Computed values

At the r²SCAN+U level, MoSi2O7 (space group #46) shows a shear modulus of 27 GPa and a Young modulus of 55 GPa.
At the r2SCAN level, Al5Mg3BiLa12Se27 (space group #143) shows a shear modulus of 25 GPa and a Young modulus of 64 GPa.